DFT results

Formula, Space group, Case, Theory, E_vac − E_VBM [eV]
In4PAs3, No. 31, "(100)-oriented surface, 10.7 Å thick layer", hybrid DFT (HSE06), 5.33
calcium pyroniobate, No. 12, "(110)-oriented surface, 5.5 Å thick layer", DFT (r2SCAN), 7.16